Simulation summary

cubic ordered Mg0.25Zn0.75Se in P-43m, #215, Fe(i), ordered phase of the alloy | r2SCAN with HSE06 band edges (remark: a lower state may be missing; such peaks were too low in GaN) | luminescence band maximum for radiative capture of an electron by the defect with charge +2: 1.15 eV
orthorhombic TiSi2 in Cmcm, #63, (C(i) + V(Si)) complex, vacancy on the 4c Si site whose nearest neighbor is Si at 2.51 Å, in a hole beside the vacant site | PBEsol + defect scattering theory (remark: not checked against measurements) | average residual resistivity per at.% over crystal directions, dilute limit: 58.5 μΩ cm per at.%
Ruddlesden-Popper Sr5Ti4O13 with 2 La for Sr and 2 Na for Sr in 2 formula units, lowest arrangement found, stress-free, space group P1 | r2SCAN+rVV10 (remark: not checked against measurements; its symmetry isn't settled) | average bond length at the Ti sites: 1.938 Å | shortest Ti bond length: 1.766 Å | effective number of neighbours coordinating titanium: 5.7 | max. Ti displacement from ideal site: 0.25 Å | max. O displacement from ideal site: 0.38 Å
rhombohedral ZnInGaO4 in R3m, #160, Sb(Zn), ordered host, 1×10²⁰ defects per cm³ in charge state +1, excluding free-carrier scattering | HSE06 (partly with r2SCAN force constants) + T-matrix and Boltzmann transport (remark: the same calculation in r2SCAN missed its lab check on dopants that give free carriers; the real, disordered material conducts heat much less well) | average phonon-defect scattering rate at 1.5 THz due to the mass difference only: 0.52 ns⁻¹
non-crystalline In–Ga–Zn oxide with [In]:[Ga]:[Zn] = 2:1:3, O atom (bonded to 4 In at 2.11 to 2.22 Å), quenched sample no. 7, free of defects | HSE06 on r2SCAN geometries (remark: such values missed their lab check; a learned potential made the glass) | ¹⁷O NMR quadrupolar coupling parameter C_Q: 2.40 MHz
magnesium and silicon co-doped Al0.75Sc0.25N, hexagonal BN-like polymorph with planarity enforced, 4.17% and 4.17% of cation sites respectively, fully relaxed, single Al32Sc12Si2Mg2N48 SQS | r2SCAN+rVV10 | cell volume normalized per cation site: 21.22 Å3 | c/a ratio: 1.249
gas-phase abstraction SiH(N(CH3)2)3 + Br → SiH(N(CH2)(CH3))(N(CH3)2)2 + HBr | ωB97X-D3(BJ) | ΔS_rxn at 298 K and 1 bar: 36.5 J/(mol K) | ΔZPVE from reactants to products: -19.4 kJ mol⁻¹
ordered Hf0.5Zr0.5O2 in Pc, #7, (La(Hf) + Ta(Hf)) complex, polar orthorhombic phase, Hf and Zr in alternate (001) planes, charge -1, spin 1/2, about C1 symmetry, nucleus: O with 1 Ta at 2.14 Å, 2 Zr at 2.15 to 2.26 Å and 1 Hf at 2.26 Å, 2.14 Å from the atom with the most spin | DD-PBE0 on HSE06 geometries | isotropic ¹⁷O HFCC: 1.73 MHz | ¹⁷O anisotropic HFCC A_aniso (A∥ = A_iso + 2A_aniso): -3.88 MHz | CQ(¹⁷O): 0.91 MHz | Voronoi atomic spin population ρ: 0.044 electrons
gas-phase dissociative ionization e⁻ + NbCl4(NEtMe) → NbCl4 + NEtMe⁺ (rearranged) + 2 e⁻ | PBE0-D3(BJ)//ωB97X-D3(BJ) (remark: not checked against measurements) | 0 K thermochemical threshold energy: 7.70 eV
ferroelectric orthorhombic HfO2, (Mg(Hf) + Si(Hf)) complex, charge -2, C1 symmetry, local vibrational mode: the 2nd highest of 2, mainly a stretch of O-Si | DFT (r2SCAN) (remark: the structure may be metastable in r2SCAN; may lie within the host's longitudinal optical band) | fraction of the mode's kinetic energy on one O atom 1.69 Å from the defect Si atom: 0.46 | fractional contribution of the defect's silicon atom to the kinetic energy of the mode: 0.19 | fraction of the mode's kinetic energy on one O atom 1.80 Å from the defect Si atom: 0.02
gaseous MoF5(SH), name: pentafluoro(sulfanyl)molybdenum | binary-encounter-Bethe (BEB) theory on G0W0 levels//ωB97X-D3(BJ) (remark: not checked against measurements) | electron-impact TICS at 12 eV: 0.0698 Å² | electron-impact TICS at 15 eV: 0.605 Å² | electron-impact TICS at 20 eV: 2.81 Å² | electron-impact TICS at 30 eV: 7.04 Å² | electron-impact TICS at 50 eV: 11.3 Å² | electron-impact TICS at 70 eV: 12.9 Å²
GeS2 (amorphous), one CO molecule, at one cell's bottleneck, in a ring of 8 Ge and 8 S atoms, centred 2.48 Å from the nearest atom of the undisturbed glass, closest contact O to S 2.95 Å | PBE0-D3(BJ) on r2SCAN+rVV10 geometries (remark: not checked against measurements; a learned potential made the glass) | permeation barrier (highest point on the lowest-barrier path through the glass, relative to the free gas): 0.45 eV | energy barrier for diffusion along the easiest path through the glass (highest point minus lowest-energy site): 0.73 eV
F/H-terminated GaN(10-10) (one F per surface Ga, one H per surface N), etch step *Ga + *NH + HF(g) + NH3(g) → *Ga-F + *NH-H + NH3(g) (HF splitting its H-F bond over Ga and NH, with NH3 as the proton's relay), 0.99 nm² supercell | transition-state theory on RPBE//r2SCAN+rVV10 (remark: not checked against measurements; a barrierless path may exist; a higher saddle may lie on the way; the products lie above the transition state; the saddle covers only a later part of the step) | common logarithm of the barrier-crossing rate coefficient in s⁻¹ from the beginning of the reaction path at 25 °C: -13.6 | common logarithm of the barrier-crossing rate coefficient in s⁻¹ from the beginning of the reaction path at 250 °C: -2.4
(CH3)2NNH2 adsorbed on CO-precovered Ru(0001) with 9.8 CO per nm², 1.02 nm² surface supercell | rev-vdW-DF2 (remark: this method missed its lab check on clean surfaces; the layer rearranges into a higher form than its reference, and a lower one may exist) | adsorption energy, with more negative values meaning stronger binding: -1.54 eV | change in adsorption energy relative to the clean surface (positive = weaker binding): 0.26 eV
diffusion of the Si self-interstitial along the coincidence interface of tetragonal WSi2(110) with Si-terminated 3C-SiC(111), 4:9 surface unit cells, twist angle 0.2°, in-plane strain in SiC of -1.7% and -2.5% | DFT (PBEsol) (remark: the same calculation in r2SCAN missed its lab check; an idealized interface) | migration barrier in the easiest direction minus the bulk's, plus the segregation energy: -2.86 eV
AlN, (B(Al) + B(Al)) complex, charge -1, spin 1/2, about C1 symmetry, nucleus: Al with 4 N at 1.90 to 1.96 Å, 3.06 Å from the atom with the most spin | DD-PBE0 on HSE06 geometries (remark: this charge is never the stable one; the isotropic part lacks core polarization) | ²⁷Al isotropic hyperfine coupling constant: 30.2 MHz | ²⁷Al anisotropic hyperfine constant b (A∥ = a + 2b): 1.75 MHz
clean Al(111), ordered monolayer of the sulfonic acid C10H5F17O3S (R-SO3H → RSO3* + ½ H2, R = 1H,1H,2H,2H-perfluorodecyl), 3.63 × 10¹⁴ molecules/cm², 1 per cell | rev-vdW-DF2 | number of gauche defects in the tails: 0 per cell | mean number of adsorbate–substrate bonds: 2 per molecule | average O–Al bond length (molecule–surface): 1.94 Å
*CH3CH2I → *CH3CHI + *H on CO*-precovered Ir(111), 7.8 CO* nm⁻², 1.03 nm² surface supercell | rev-vdW-DF2 (remark: the barrier may be too high, as the path starts above the reactants' lowest state; the layer rearranges into a higher form than its reference, and a lower one may exist) | length of the breaking C-H bond in the transition state: 1.43 Å | imaginary frequency of the transition state (magnitude, rigid slab): 661 1/cm | net QTAIM charge on the adsorbate in the transition state: 0.33 e | E_ZPE(TS) − E_ZPE(IS): -0.15 eV
non-crystalline Ga-Zn oxide of metal composition Ga:Zn = 1:5, Zn atom (bonded to 4 O at 1.94 to 2.23 Å), quenched sample no. 3, free of defects | DFT (r2SCAN) (remark: such values missed their lab check; a learned potential made the glass) | C_Q (e²qQ/h) of ⁶⁷Zn: 21.3 MHz | asymmetry parameter of the nuclear quadrupole interaction: 0.40
atomic F on the Rh(100) surface, the most weakly bound atom of an adsorbed layer of 10.4 F atoms/nm² (6 per cell), with the others left on the surface, most stable site | rev-vdW-DF2 | lowest of three vibrational eigenfrequencies with only the F atom free to move: 100 1/cm | middle of three vibrational eigenfrequencies with only the F atom free to move: 277 1/cm | highest of the three F normal-mode frequencies in a rigid host: 383 1/cm
one N atom on free-standing monolayer h-BN with a four-atom hole (one N and its three neighbours) | rev-vdW-DF2 on r2SCAN+rVV10 geometries (remark: barely checked against measurements) | E(host) + E(free atom) − E(host + atom) at the lowest-energy site: 7.33 eV | deepest-site energy referenced to half the gas-phase N2 energy, negative if favorable: -2.22 eV | energy of the most stable site referenced to the pristine-sheet adatom: -6.82 eV
F_O defect in a-In-Ga-Zn-O with a cation ratio of In:Ga:Zn = 1:2:1, site-averaged | DD-PBE0 + transition-state theory with r2SCAN prefactors (remark: a learned potential made the glass; not checked against measurements; a lower hop is often missed; one hop doesn't show how mobile it is) | decimal logarithm of the per-second rate for F hopping to another site over the lowest barrier, charge +1, at 100 °C: -11.3 | decimal logarithm of the per-second rate for F hopping to another site over the lowest barrier, charge +1, at 250 °C: -4.3 | decimal logarithm of the per-second rate for F hopping to another site over the lowest barrier, charge +1, at 400 °C: -0.4
non-crystalline In–Ga–Zn oxide with [In]:[Ga]:[Zn] = 5:1:6, In atom (bonded to 6 O; 3.81 Å from the defect) at an O vacancy with one H 2.7 Å away (charge -1; as H on metal; the missing O was bonded to 1 In, 1 Ga and 1 Zn; the metals nearest to the vacant site are Ga at 1.6 Å, Zn at 1.7 Å, In at 2.3 Å, Zn at 3.2 Å and Zn at 3.7 Å) | HSE06 on r2SCAN geometries (remark: such values missed their lab check, which had only other elements; a learned potential made the glass; it may ionize in a larger cell; metals trap two of the electrons, and in HSE06 such forms are almost never as stable as charge +1) | QCC C_Q for In-115: -163 MHz
magnesium-doped HfO2, monoclinic P21/c polymorph, 6.25% cation-site substitution, 3.12% of O sites vacant as compensation, epitaxially strained to the (111) plane of the polar phase at -2% biaxial strain, in its own lowest-energy orientation, single Hf30Mg2O62 SQS | DFT (r2SCAN) (remark: not checked against measurements; the monoclinic phase is strongly distorted) | mean static dielectric constant at fixed strain: 20.1 | static permittivity normal to the film at fixed strain, with its long axis at about 55° to the film's normal, its twofold axis at about 55° to the film's normal and the normal within its acute angle: 19.7 | average ion-clamped dielectric constant ε∞: 4.44 | lowest principal clamped static permittivity ε^S: 15.6 | intermediate principal clamped static permittivity ε^S: 19.9 | highest principal static k value at fixed strain: 24.7
clean Nb(110), ordered monolayer of the amine C12H27N (R-NH2 → RNH2*, R = dodecyl) | BEEF-vdW on rev-vdW-DF2 geometries (remark: this kind of calculation missed its lab check) | optimal packing density among 3.72, 4.34 and 5.21 (lowest energy per molecule): 4.34 molecules/nm²
clean α-Al2O3(0001), C atom (bonded to O and S, and to O of the surface) of intact adsorbed COS, adsorbed at an areal density of 0.73/nm² | PBEsol ΔSCF on r2SCAN+rVV10 geometries (remark: not checked against measurements; less sure, as electrons probably drifted into a level that the hole pulls down) | binding-energy shift ΔEb of the C 1s photoemission peak, taking C attached to both O and S in gas-phase COS as zero: -0.90 eV
amorphous HfO2 film on amorphous InGaZnO4, In atom (bonded to 3 O at 2.11 to 2.25 Å and 1 Ga at 2.64 Å; 3.3 Å from the defect's centre; 6.2 Å into the amorphous InGaZnO4 from the other interface) at an O vacancy with added 2 H (charge +2; 5.1 Å into the amorphous InGaZnO4 from the interface) in a stack | PBEsol ΔSCF on HSE06 geometries (remark: atoms' shifts narrowly missed their lab check; one small model of the interface; includes a wider rearrangement of the stack; the passivant doesn't stay bonded at the defect) | In 3d XPS peak shift toward higher binding energy from the average position inside the amorphous InGaZnO4 before the defect is introduced: 0.48 eV | initial-state component of the In 3d binding-energy shift, referenced to the average peak position inside the pristine a-InGaZnO4: 0.79 eV | ΔBE(In 3d), final-state component, w.r.t. avg. BE inside defect-free a-InGaZnO4: -0.31 eV
zinc-blende CdTe in F-43m, Ag on Cd's site, net spin 1 μB at charge 0 and 0 μB at charge -1 | HISS | configuration coordinate displacement ΔQ for the 0/-1 transition: 2.50 amu^½ Å | ΔR_max between charge states 0 and -1: 0.07 Å
a-Si3N4 with NH2 and NH (reconstructed) + 0.9 HCl nm⁻², recoil ejection of SiCl from the surface, surface-normal impulse toward the vacuum on all of SiCl, linked to the slab by 3 Si–N bonds, its Si located 2.31 Å below the uppermost atom, 1.16 nm² cell at 0 K | DFT (r2SCAN) (remark: a learned potential made the glass) | mean length of its Si-N bonds to the surface before the kick: 1.72 Å | d(Si-Cl) within the group, prior to the kick: 2.08 Å | Σq_Bader of the group before the kick: 2.24 e | q(Si) of the kicked atom (Bader partitioning, before recoil): 3.03 e | mean Bader charge ⟨q_N⟩ of its bonding partners before the recoil: -2.11 e
non-crystalline In-Ga oxide of metal composition In:Ga = 3:1, O atom (bonded to 4 In; 2.35 Å from the defect) at an O vacancy (charge +2; the missing O was bonded to 3 In and 1 Ga; nearest metals In at 2.1 Å, In at 2.2 Å, In at 2.6 Å, Ga at 2.6 Å and In at 3.6 Å) | DFT (r2SCAN) (remark: not checked against measurements; a learned potential made the glass; without the cell's charged background, about 0.2 eV higher per unit of positive charge; with the core hole its sign may differ) | initial-state contribution to the O 1s binding energy shift from the average over O atoms in the defect-free film: 0.20 eV | O 1s binding energy shift in the initial-state approximation, relative to the same atom without the defect: 0.32 eV
abstraction reaction Si(CH3)4 + O → Si(CH2)(CH3)3 + OH in the gas phase | ωB97X-D3(BJ) | newly formed O–H bond distance in product 2: 0.98 Å | BO_Mayer(O–H) of the new bond in product 2: 0.99 | charge on the oxygen centre in the second product by Hirshfeld partitioning: -0.17 e
near-surface diffusion of atomic S into the Cu(100) slab, areal density 1.7 S nm⁻², inward hop from the lowest-energy on-surface site to the lowest-energy site between 2.15 and 4.3 Å deep | RPBE + harmonic transition-state theory on rescaled rev-vdW-DF2 geometries and vibrations (remark: not checked against measurements; the saddle leads to a state with a displaced host atom) | base-10 logarithm of the rate constant in s⁻¹ at 200 °C: -30.3 | base-10 logarithm of the rate constant in s⁻¹ at 300 °C: -22.8 | base-10 logarithm of the rate constant in s⁻¹ at 400 °C: -17.6